Computed values

- InAl3As3Sb in R3m, (11-20) surface, 6.3 Å film: DFT-r2SCAN calculated direct band gap 0.578 eV
- Mg₂Ag₂In in P4/mbm, No. 127, Sn_In, 1 in every 6 substituted: DFT-r2SCAN (remark: doubtful) average DOS within approximately ±0.4 eV of the Fermi level 0.259 states/eV per atom
- Pb3CdSe3Te in R3m, neutral Te-on-Se antisite (site 1 of 3), 32-atom cell, from the pure elements: DFT-r2SCAN E_form 0.45 eV
- V₂Al₃ in P4/m, No. 83: SevenNet-l3i5 (machine-learned potential) lowest zone-center optical phonon frequency (negative if imaginary) 98.19 cm^-1
- RbNa₂TaSe₄ in I-42m, No. 121, P_Se, 1 in every 16 substituted: DFT-PBEsol (remark: doubtful: the cells may differ in a second way, such as a distortion that only some of them made, so their differences needn't come from the stated change) volume change per atom -5.974 %
- ZrSn2S6 in P-31m: DFT (LDA) calculated band gap E_g 0.51 eV
- Hf₂V₂C₃ in C2/m, No. 12: DFT-PBEsol lowest zone-center optical phonon frequency (negative if imaginary) 141.4 cm^-1
- Ti3Cr3Si2 in R32: DFT-PBEsol average DOS within approximately ±0.4 eV of the Fermi level 1.176 states/eV per atom, enthalpy of mixing ΔH_mix from the Pm-3n end members Ti₃Si and Cr₃Si 36.77 meV per atom